a-Si3N4 with 4.3 NH2/nm² and 4.3 NH/nm², etch step (*N)3Si(NH2) + HF(g) → (*N)3SiF + NH3(g) (HF replacing NH2), at the Si that starts bonded to N at 1.73, N at 1.73, N at 1.79 and N at 1.79 Å, whose 1.73 Å bond breaks, 1.16 nm² cell by RPBE//r2SCAN+rVV10 (remark: r2SCAN+rVV10 missed its lab check on barriers; its edge-sharing tetrahedra may be unusually reactive; one patch of a glass that a learned potential made; one site of one small amorphous model; the surface is metastable, as it has a lower form) → Ea (from the adsorbed state) 1.11 eV, ΔETS vs. isolated reactants 0.47 eV, backward activation energy Ea,b (adsorbed products as reference) 1.70 eV